Simulation summary

We ran DFT (LDA) on monoclinic AgS (space group C2/c) (biaxially strained by -2.4% in the (001) plane) and found that its density of states within about 0.2 eV of the Fermi energy is 0.399 states/eV per atom, its average vF is 5.764 10⁵ m/s, its strain energy is 4.170 meV/atom and its mean in-plane stress (negative in compression) is -1.457 GPa.
When trigonal ordered GeS1.75Se0.25 (space group P3m1) (biaxially strained by +1% in the (0001) plane) is calculated with PBE+D3(BJ), the ε⊥ (normal to the (0001) plane) is -1.166 %.
When tetragonal FeBiAsS (space group P4/nmm) is calculated with SevenNet-l3i5 (machine-learned potential), the wavenumber of the lowest-lying optical phonon at the Brillouin zone centre (negative if imaginary) is 38.71 cm⁻¹.
We ran EAM (force field) on Co2Ni2CuPd (space group P3m1) (+1% uniaxial strain along [0001]) and found that its volume per atom is 12.0 Å³ per atom.
We ran DFT-PBEsol on orthorhombic PtIrGeSi (space group Pmn21) (+1% axial strain in the [010] direction) and found that its volume per atom is 15.1 Å³ per atom.
When tetragonal VNbO4 (space group I-4m2) is calculated with DFT (LDA), the density of states within about 0.2 eV of the Fermi energy is 0.620 states/eV per atom, the spin polarisation of the electronic states near the Fermi level is 89.24 % and the highest spin moment of any atom is 1.528 Bohr magnetons.
We ran DFT-PBE on tetragonal RuIrNiAl3 (space group P4mm) and found that its density of states within about 0.2 eV of the Fermi energy is 0.280 states/eV per atom, its direction-averaged Drude plasma frequency is 4.500 eV, its bare in-plane plasma frequency ωp,ab is 4.761 eV, its Drude plasma energy ħω_p along the c axis is 3.929 eV, its ⟨ρλ⟩ (orientational average) is 15.37 10⁻¹⁶ Ω m² and its resistivity–mean free path product in the basal plane is 12.76 10⁻¹⁶ Ω m².
When monoclinic Sb2AsPO10 (space group C2) (uniaxial strain ∥ [001]: -2.25%, transverse dimensions constant) is calculated with HSE06@PBE, the calculated band gap is 4.05 eV.